low-density amorphous structure of InGaZnO₄ at 5.53 grams per cubic centimetre, Zn atom (bonded to 3 O at 1.81 to 2.04 Å), defect-free, melt-quenched sample 3
functional: HSE06 on r2SCAN geometries
remark: such values missed their lab check; a learned potential made the glass
quadrupole coupling C_Q of ⁶⁷Zn: 54.1 MHz